Computed values

r²SCAN gives a Zn atom (bonded to 4 O and 1 H; to 4 O without the defect; 1.88 Å from the defect) at an O vacancy holding one H (charge -1; as H on metal; the missing O was bonded to 1 In, 1 Ga and 1 Zn; nearest metals Ga at 1.8 Å, Zn at 2.1 Å, In at 2.6 Å, Zn at 2.7 Å and Zn at 3.3 Å) in am-InGaZnO₄ (remark: not checked against measurements; a learned potential made the glass; it may ionize in a larger cell; metals trap two of the electrons, and in HSE06 such forms are almost never as stable as charge +1; includes a lasting rearrangement of the glass; without the cell's charged background, about 0.2 eV higher per unit of positive charge; with the core hole its sign may differ) a Zn 1s binding energy shift without final-state effects, relative to the Zn average in the defect-free film of 0.26 eV and a ΔEB(Zn 1s, initial state) with respect to the same site in the defect-free cell of 0.24 eV.